Computed values

Compound	Symmetry	Theory	E_f [eV per atom]	observed
cubic NaK3O	No. 221	r2SCAN+rVV10	-0.59	-
potarite (HgPd)	-	r²SCAN	-0.23	formation enthalpy -11.3 kcal/mol
hexagonal ZnRbP	No. 194	r2SCANh	-0.56	-
tetragonal MgF2	No. 141	r²SCAN	-3.79	MgF2 (P42/mnm): formation enthalpy -1124 kJ/mol (298 K, fluorine bomb calorimetry)